First-principles data

At the LDA on r2SCAN+rVV10 geometries level, a t-Hf0.5Zr0.5O2 (101) slab in vacuum (P42/nmc, 6 cation layers) (indexed with a 3.6 × 3.6 × 5.2 Å unit cell, Hf and Zr alternating plane by plane, unpassivated faces, 2 Lu at Hf sites plus 1 vacant O site per 45 Å² cell, dopants in the outermost cation layer) (remark: the same calculation in r2SCAN+rVV10 missed its lab check; the doped film is only metastable; the doped film is only metastable with the dopants in the middle; includes a rearrangement of a face with the dopants in the middle) shows a ΔE_seg(Lu) relative to the middle of the film, < 0 if favorable of -0.391 eV per Lu.